DFT results

crystal & space group & theory & remark & top optical phonon [cm⁻¹] \\
\hline
L12 Ni$_{3}$Mn & Pm$\bar{3}$m, No. 221 & MEAM (force field) & without LO-TO splitting & 318 \\